First-principles data

Q: What does r2SCAN+rVV10 give for the reaction OH* + Hacac → acac* + H2O (Hacac = acetylacetone (enol)) on methylated amorphous SiO₂ with 2.8 × 10¹⁴ Si-CH₃/cm² and 1.4 × 10¹⁴ OH/cm² (SiOCH model) (simulation cell cross-section 1.45 nm²) (remark: this method missed its lab check on barriers; a higher saddle may lie on the way; a lower path may exist; one patch of a glass that a learned potential made; the slab may have a lower form)?
A: The surface reaction barrier starting from the adsorbed state is 1.32 eV and the TS energy relative to separated reactants is 0.47 eV.

Q: What does HSE06-D3(BJ)//r2SCAN+rVV10 with a ωB97M-V cluster correction give for the etch step (*Si)GeCl3 → *SiCl + GeCl2(g) (GeCl2 leaving) on Si(111) with a single hydrogen atom chemisorbed on each first-layer silicon atom (supercell cross-section 1.15 nm²) (remark: r2SCAN+rVV10 missed its lab check on barriers)?
A: The ΔE‡ is 1.26 eV and the backward barrier from the surface-bound products is 0.98 eV.